With HSE06 (partly with r²SCAN force constants) + T-matrix and Boltzmann transport, we obtain for the point defect Coᵢ in alpha-Al₂O₃ (R3̄c) (charge state +1, 2 unpaired electrons, free-carrier scattering neglected, directionally averaged) (remark: the same calculation in r2SCAN missed its lab check on dopants that give free carriers; the defect's scattering is probably a little low; leaves out scattering by the defect's spin or reorientation) a lattice thermal conductivity at 300 K (1e17 defects/cm³) of 37.3 W/(m K), a lattice thermal conductivity at 300 K (1e18 defects/cm³) of 37.2 W/(m K), a lattice thermal conductivity at 300 K (1e19 defects/cm³) of 36.0 W/(m K), a lattice thermal conductivity at 300 K (1e20 defects/cm³) of 28.9 W/(m K) and a lattice thermal conductivity at 300 K (1e21 defects/cm³) of 15.3 W/(m K).
Calculations on a substitutional vanadium impurity at the silicon site in zincblende SiC (3C polytype, charge 0, spin 1/2, about D2d symmetry, nucleus: C with 4 Si at 1.88 to 1.89 Å, 4.76 Å from the atom with the most spin, mean of 8 alike) with r²SCAN on HSE06 geometries yield a net spin on the atom (in its Voronoi cell) of 0.001 electrons.
With DFT-r2SCAN, we obtain for an O atom (bonded to 3 In and 1 Zn; 2.65 Å from the defect) at an O vacancy holding one H (charge +1; as H on metal; the missing O was bonded to 2 In, 1 Ga and 1 Zn; nearest metals Ga at 1.8 Å, Zn at 2.3 Å, In at 2.6 Å, In at 2.9 Å and In at 3.1 Å) in In-Ga-Zn oxide (amorphous, 3:1:1 metal atomic ratio) (remark: such values missed their lab check; a learned potential made the glass) a quadrupole coupling C_Q of ¹⁷O of 3.26 MHz and a field-gradient asymmetry η of 0.27.
With LAK on r²SCAN geometries, we obtain for an O atom (bonded to 3 In and 1 Zn; 3.32 Å from the defect) at interstitial H (charge +1; as a hydroxyl; nearest metals In at 2.6 Å, In at 2.7 Å, In at 2.7 Å, In at 2.8 Å and In at 2.9 Å) in amorphous In-Zn oxide (In:Zn = 1:1) (remark: such values missed their lab check; a learned potential made the glass) a quadrupole coupling C_Q of ¹⁷O of -1.87 MHz.
With HSE06 on r²SCAN geometries, we obtain for a Ga atom (bonded to 5 O; 2.82 Å from the defect) at an O vacancy holding one H (charge +1; as H on metal; the missing O was bonded to 1 In and 2 Ga; nearest metals In at 1.6 Å, Ga at 1.9 Å, Ga at 3.2 Å, In at 3.2 Å and Ga at 3.3 Å) in amorphous In-Ga mixed oxide with a molar In-to-Ga ratio of 2:1 (remark: such values missed their lab check; a learned potential made the glass; includes a lasting rearrangement of the glass) a quadrupole coupling C_Q of ⁷¹Ga of 17.0 MHz.
With DFT-r2SCAN, we obtain for a Ga atom (bonded to 4 O; 3.19 Å from the defect) at an O vacancy holding one H (charge +1; as H on metal; the missing O was bonded to 3 Ga; nearest metals Ga at 1.8 Å, Ga at 2.1 Å, Ga at 2.4 Å, Ga at 3.2 Å and Ga at 3.5 Å) in amorphous Ga₂O₃ (remark: not checked against measurements; a learned potential made the glass; without the cell's charged background, about 0.2 eV higher per unit of positive charge; with the core hole its sign may differ) an initial-state Ga 1s binding-energy shift (relative to its element's mean in the defect-free film) of 0.24 eV and an initial-state Ga 1s binding-energy shift (relative to the same atom without the defect) of -0.12 eV.
Calculations on the (Nb(Hf) + Nᵢ) complex in monoclinic HfO₂ (charge -1, spin 1/2, about C1 symmetry, nucleus: Hf with 7 O at 2.02 to 2.28 Å, 3.28 Å from the atom with the most spin) with DFT-HSE06 (remark: hardly checked against measurements for such a metal; this charge is never the stable one; the isotropic part lacks core polarization) yield a principal ¹⁷⁷Hf hyperfine value (smallest in size) of 6.68 MHz, a principal ¹⁷⁷Hf hyperfine value (middle in size) of 7.02 MHz and a principal ¹⁷⁷Hf hyperfine value (largest in size) of 7.59 MHz.
Calculations on Bi segregated at the Σ9 (221)[11̄0] symmetric tilt grain boundary in bcc Mo (one segregated atom for every 0.89 nm² of boundary) with RPBE (remark: only its sign in r2SCAN was checked against measurements) yield a Rice-Wang change in the work of separation per solute atom (negative if embrittling) (solute left where the cleavage finds it) of -1.85 eV.
Calculations on the reaction Hf(N(CH3)2)3Cp(g) + SiH4(g) → HfSi(s) + 4 C2H4(g) + 3 HCN(g) + 4 H2(g) with optB88-vdW//rev-vdW-DF2 (remark: this method missed its lab check, putting depositions too far uphill) yield an electronic reaction energy of 8.15 eV, a reaction free energy with each gas at 1 bar (200 °C) of 0.98 eV, a reaction free energy with each gas at 1 bar (300 °C) of -0.31 eV and a reaction free energy with each gas at 1 bar (400 °C) of -1.61 eV.
With HSE06 on r²SCAN geometries, we obtain for an O atom (bonded to 4 In at 2.12 to 2.35 Å) in In-Ga-Zn oxide (amorphous, 4:1:1 metal atomic ratio) (quenched, defect-free, sample ID 5) (remark: such values missed their lab check; a learned potential made the glass) a quadrupole coupling C_Q of ¹⁷O of 2.08 MHz.
Calculations on the point defect Moᵢ in triclinic Ge₄SeS₃ (P1̄) (ordered phase of the alloy) with G₀W₀@r²SCAN + r²SCAN+rVV10 relaxation energies (remark: a lower state may be missing; less sure for a partly filled d or f shell; not converged with the cell's size; not checked against measurements) yield a transition level above valence band (+2/0) of 0.90 eV and a transition level above valence band (0/-2) of 1.29 eV.
With HSE06 ΔSCF on r²SCAN+rVV10 geometries, we obtain for a C atom (in a molecule with no bond to the surface; bonded to H, 2 C and Hf; one of 5 alike) of intact adsorbed HfCp(NMe2)3 on β-Si₃N₄(0001) (6.0 NH₂/nm², 6.0 NH/nm²) (coverage 0.67 × 10¹⁴ cm⁻²) (remark: its lab check passed, but had no case like this) a core-level C 1s binding energy (from the vacuum level of the adsorbate-free surface, calibrated to one measured line) of 289.24 eV.
With PBEsol (partly with r²SCAN force constants) + T-matrix and Boltzmann transport, we obtain for Si on N's site in wurtzite AlN (P63mc) (charge +1, 2 unpaired electrons, no free-carrier scattering, 1e20 defects/cm³) (remark: the same calculation in r2SCAN missed its lab check on dopants that give free carriers; the defect's scattering is probably a little low; leaves out scattering by the defect's spin or reorientation; from a small supercell, whose images affect the defect strongly; sensitive to a small gap between the defect's levels) a mean phonon-defect scattering rate from the force-constant change alone (2 THz) of 69 ns⁻¹, a mean phonon-defect scattering rate from the force-constant change alone (3 THz) of 300 ns⁻¹, a mean phonon-defect scattering rate from the force-constant change alone (4 THz) of 320 ns⁻¹, a mean phonon-defect scattering rate from the force-constant change alone (6 THz) of 200 ns⁻¹, a mean phonon-defect scattering rate from the force-constant change alone (8 THz) of 190 ns⁻¹ and a mean phonon-defect scattering rate from the force-constant change alone (12 THz) of 170 ns⁻¹.
With transition-state theory on HSE06-D3(BJ)//r²SCAN+rVV10, we obtain for the reaction O-VO(OiPr)2* + H2O → O-V(OH)2(OiPr)2* (addition across a double bond; following O-H* + VO(OiPr)3 → O-VO(OiPr)2* + iPrOH; the grafted V is bonded to one O of the surface) on hydroxylated α-cristobalite SiO₂(101) with 4.9 single silanols per nm² (surface cell area 1.63 nm²) (remark: not checked against measurements; a higher saddle may lie on the way) a log10 of the rate constant of crossing the barrier in s⁻¹ (from the adsorbed state, 300 °C) of 1.4 and a log10 of the rate constant of crossing the barrier in s⁻¹ (from the adsorbed state, 400 °C) of 2.8.
Calculations on the point defect S(As) in cubic Al₄Sb₃As (P4̄3m) (ordered phase of the alloy, optimal growth conditions for incorporation, chemical potentials of -2.1 eV (S) and -1.22 eV (As) relative to their elemental references) with r²SCAN+rVV10 with HSE06 band edges (remark: not checked against measurements) yield a formation energy with Fermi level at valence band top (charge +1) of 0.01 eV, a formation energy with Fermi level at valence band top (charge -1) of 3.18 eV and a formation energy with Fermi level in mid gap of 0.72 eV.
Calculations on WZ Al₀.₈₆Sc₀.₁₄N(0001) between W-terminated WN(0001) plates with no voltage across them (8 cation layers thick, ordered alloy with zigzag minority-cation chains, NiAs-type WN strained to match the film, abrupt interfaces, single domain) with TASK on r²SCAN+rVV10 geometries (remark: not checked against measurements) yield an out-of-plane electric field in the film (negative if it opposes the polarization) of 4.6 MV/cm.
With DFT-r2SCAN, we obtain for an In atom (bonded to 5 O; 3.85 Å from the defect) at interstitial H (charge -1; as a hydroxyl; nearest metals In at 2.4 Å, In at 2.7 Å, In at 2.8 Å, Ga at 2.9 Å and In at 3.4 Å) in In-Ga-Zn oxide (amorphous, 10:1:1 metal atomic ratio) (remark: not checked against measurements; a learned potential made the glass; the structure isn't a minimum in HSE06; it may ionize in a larger cell; metals trap two of the electrons, and in HSE06 such forms are almost never as stable as charge +1; includes a lasting rearrangement of the glass; without the cell's charged background, about 0.2 eV higher per unit of positive charge; with the core hole its sign may differ) an initial-state In 1s binding-energy shift (relative to its element's mean in the defect-free film) of 0.56 eV and an initial-state In 1s binding-energy shift (relative to the same atom without the defect) of 0.16 eV.
With r²SCAN+rVV10 on r²SCAN geometries, we obtain for cleavage along the (001) plane of tetragonal Bi₂O₂Se (I4/mmm) (anti-ThCr2Si2-type structure, with a stepped cut in a cell of 3.89 × 7.79 Å) (remark: not checked against measurements; the clean faces are a reconstruction, which may need heat to form; may depend on the slab's thickness) a relaxed work of separation (both faces together, for the lowest structure found in r2SCAN) of 1.319 J/m².
With DFT-r2SCAN, we obtain for an In atom (bonded to 5 O at 2.10 to 2.24 Å) in amorphous In-Zn oxide (In:Zn = 1:2) (defect-free, quenched sample 4) (remark: such values missed their lab check, which had only other elements; a learned potential made the glass) a quadrupole coupling C_Q of ¹¹⁵In of -122 MHz and a field-gradient asymmetry η of 0.57.
Calculations on MgZnO₂ (Pmc2₁) with 6.25% W substitution for Mg (1.3×10²¹ cm⁻³) (ordered alloy, periodic neutral dopants, undoped r2SCAN lattice, site symmetry m, no SOC) with DFT-r2SCAN (remark: not checked against measurements; another form is close in energy, and other methods may prefer it) yield a magnetic moment per dopant of 2 μB, a magnetic moment on W of 1.46 μB and a magnetic moment on W's neighbors of 0.22 μB.
With CCSD(T)//ωB97X-D3(BJ), we obtain for the gas-phase conversion of Al(CH₃)₂Cl to Al(SiCl₃)(CH₃)Cl via silylation by Si₂Cl₆ with release of SiCl₃CH₃ (remark: not checked against measurements) a reaction enthalpy at 298 K of -23.4 kJ/mol.
With ωB97M-V/SMD//B3LYP-D4 with 12 explicit outer waters, we obtain for the dication [Cr(C₆H₅O₂)(H₂O)₄]²⁺ in water (octahedral, quartet, ligand bound by 1 phenolic O and 1 phenolic OH, protonated at coordinated phenolic O; ligand, in any protonation state: catecholate) a total intrinsic atomic orbital charge on the outer waters of 0.73 e.
Calculations on an O atom (bonded to 3 In; 3.45 Å from the defect) at an O vacancy holding one H (charge -1; as H on metal; the missing O was bonded to 3 In and 1 Ga; nearest metals In at 1.9 Å, In at 2.0 Å, Ga at 2.1 Å, In at 2.7 Å and Ga at 3.7 Å) in amorphous In-Ga mixed oxide with a molar In-to-Ga ratio of 3:1 with DFT-r2SCAN (remark: such values missed their lab check; a learned potential made the glass; it may ionize in a larger cell; metals trap two of the electrons, and in HSE06 such forms are almost never as stable as charge +1; the sign means little, as η is near 1) yield a quadrupole coupling C_Q of ¹⁷O of -2.75 MHz and a field-gradient asymmetry η of 0.97.
With B3LYP-D4/C-PCM, we obtain for the intermediate in the aqueous oxidation of the Ge-Ge bond of GeH(GeH3)(OH)-GeH3 (a cluster model of germanium) by H2O2 with HF (3 further explicit waters, etchant at 1 mol/L, its parts already together, multistep oxidation; at this point: adduct) a Ge-Ge distance (bond to the leaving group) of 2.436 Å.
Calculations on Ga-on-Si substitution near the Si₃N₄/polar Al₀.₂₅Ga₀.₇₅N interfaces (4.0 Å into amorphous Si₃N₄ from interface 1 (metal-polar Al₀.₂₅Ga₀.₇₅N(0001)/Si₃N₄), site bonded to 4 N) with HISS (remark: one site in one model; a metastable level in HSE06; its rebonding leaves an atom further out short of a bond; involves a charge at which the stack's own anions bond to each other; the same calculation in HSE06 missed its lab check) yield a transition level above valence band of Al0.25Ga0.75N (+1/0) of 1.51 eV.
Calculations on a Zn atom (with a share of the trapped electrons; neighbours O at 1.89, 2.04 and 2.07 Å; nearest metal In at 2.56 Å; 2.62 Å from the defect) at interstitial H (charge -1; as a hydroxyl; nearest metals Zn at 2.6 Å, Zn at 2.7 Å, In at 2.7 Å, Ga at 3.0 Å and Zn at 3.2 Å) in In-Ga-Zn oxide (amorphous, 2:1:2 metal atomic ratio) with HSE06 ΔSCF on r²SCAN geometries (remark: not checked against measurements; a learned potential made the glass; it may ionize in a larger cell; metals trap two of the electrons, and in HSE06 such forms are almost never as stable as charge +1; includes a lasting rearrangement of the glass; without the cell's charged background, about 0.2 eV higher per unit of positive charge) yield a core-level Zn 2p binding-energy shift (relative to its element's mean in the defect-free film) of 0.00 eV.
Calculations on RuCl₂(CO)₃ on B-precovered Ru(0001) (23.6 B/nm²) (1.02 nm² surface supercell) with RPBE//rev-vdW-DF2 (remark: the same calculation in rev-vdW-DF2 missed its lab check on clean surfaces; the surface itself rearranges; the layer has a lower arrangement that the search missed; the search may have missed a lower arrangement of the layer) yield an adsorption energy (negative if bound) of -1.19 eV.
Calculations on an isolated TiO₂(101) slab of 6 cation layers cleaved from bulk anatase (I41/amd) (2×1 cell, bare faces, 2 samarium in place of titanium and 1 oxygen vacancy per 39 Å² cell, dopants in the first cation layer from the surface) with PBEsol on r²SCAN+rVV10 geometries (remark: the same calculation in r2SCAN+rVV10 missed its lab check) yield a segregation energy from the film's middle (negative if favorable) of -0.262 eV per Sm.
Calculations on the (Al(Zr) + Y(Zr)) complex in hafnium zirconium oxide HfZrO₄ (Pc) (polar orthorhombic phase, Hf and Zr in alternate (001) planes, charge -1, spin 1/2, about C1 symmetry, nucleus: Hf with 7 O at 2.06 to 2.32 Å, 3.58 Å from the atom with the most spin) with PBEsol on HSE06 geometries (remark: this charge is never the stable one) yield a net spin on the atom (in its Voronoi cell) of -0.001 electrons.
Calculations on interstitial oxygen near the interface of SiO₂ with Si₀.₇₅Ge₀.₂₅(001) pseudomorphically strained to Si (Si₀.₇₅Ge₀.₂₅, 1.7 Å from interface 1, bonding to Si: 3 at charge +2, 2 at charge 0) with DFT-HSE06 (remark: one site in one model; its rebonding leaves an atom further out short of a bond; this method missed its lab check) yield an effective correlation energy U (charge +1) of -1.50 eV.
Calculations on a two-Si-coordinated N dangling bond with extra H near the interface of Si₃N₄ and the polar faces of GaN (5.3 Å from the Ga-face GaN (0001) interface (interface 1) into the amorphous Si₃N₄) with HISS (remark: one site in one model; a lower structure may be missing; not checked against measurements) yield a passivation reaction energy (negative if exothermic) exchanging atoms with H2 molecules (Fermi level at mid-gap of GaN) of -2.09 eV.
With r²SCAN+rVV10, we obtain for an antiparallel bilayer of CdI2-type ZnBr2 on GaSe sliding from AbbA BaC to AbbA CbA stacking (bottom-up stacking notation, uppercase anions, strained into a commensurate 1×1 cell) (remark: not checked against measurements; rough, as the fitted sliding curve is poor) a sliding barrier (out of AbbA BaC stacking) of 12.43 meV per unit cell, a sliding barrier per area (out of AbbA BaC stacking) of 1.026 meV/Å² and a sliding barrier (out of AbbA CbA stacking) of 11.43 meV per unit cell.